We ran PBEsol on Cs2AuSbCl6 (space group P4/mmm) (at 1 GPa) and found that its a is 5.192 Å, its length of lattice vector c is 10.80 Å, its mass density is 4.547 g/cm³, its average nearest-neighbour interatomic distance is 2.780 Å, its shortest Cl–X distance (X in the first shell) is 2.596 Å and its longest Cl bond length in the first coordination shell is 2.793 Å.